Ru$_{4}$RhPdAg$_{6}$Zn$_{3}$Ge$_{2}$Si in P4mm, no. 99; r²SCAN; magnetic moment: 0.00 μB/atom
LiIn$_{2}$Pb in P4/mmm, no. 123, (112)-oriented surface; r²SCAN; work function: 3.86 eV
tau4-FeAl$_{3}$Si$_{2}$ in Pbcn, no. 60, gap: HSE06; an index that was given by hand (remark: with an index that was given by hand); mask's difference in best focus between two pitches: 6.1 nm; thickness for an optical density of 3 at 193 nm: 46 nm; contrast of the mask's dense lines: 94.9 %; film's refractive index n at 193 nm: 2.00; film's extinction coefficient k at 193 nm: 2.30
NaBa$_{2}$Nb$_{4}$O$_{12}$ in P4/mmm, no. 123; G0W0 from r²SCAN; narrowing of the bands at the Fermi level by G0W0 from r2SCAN: 2 %; occupied bandwidth by G0W0 from r2SCAN: 0.43 eV; quasiparticle weight Z at the Fermi level by G0W0 from r2SCAN: 0.64
Ga$_{2}$Se$_{5}$ in I4/m, no. 87, gap: own, wavelength: 800, thickness: 500; r²SCAN with independent particles and r²SCANh's gap, at 800 nm; refractive index at 800 nm, if that lies below the direct gap: 3.27; birefringence at 800 nm, if that lies below the direct gap: 0.830
CuRhO$_{2}$ in R-3m, no. 166; r²SCAN+U; density: 7.97 g/cm³; energy above competing phases: 230 meV/atom
HfTiPt4Zn2 in P4/mmm, (111) surface; GGA-PBEsol; work function: 4.37 eV
NaCu2AsSe4 in I-42m, temperature: 600, bands: hse06, carriers: holes, doping: 19; perturbation theory (r²SCAN); electronic permittivity, as AMSET was given it: 11.9
AgZnIn$_{4}$ in I422, no. 97, (101)-oriented surface; r²SCAN; surface energy: 0.53 J/m2
ZnBeTe$_{2}$ in Pca2$_{1}$, no. 29; r²SCAN; density: 5.38 g/cm³; energy above competing phases: 9 meV/atom; cohesive energy: 2.96 eV/atom
ZrNb$_{2}$C$_{3}$ in Immm, no. 71; r²SCAN; theoretical band gap: 0.00 eV
Sc2TiN2 in P-3m1; r²SCAN; phonon-limited resistivity at 300 K along the best direction in r2SCAN: 18.70 μΩ cm; ratio of the highest to the lowest resistivity by direction in r2SCAN: 6.67; phonon-limited resistivity at 77 K by Ziman's formula: 1.67 μΩ cm; rise of the phonon-limited resistivity with temperature at 300 K in r2SCAN: 0.454 % per K; Drude lifetime of the electrons at 300 K in r2SCAN: 20.3 fs; plasma energy in r2SCAN: 3.04 eV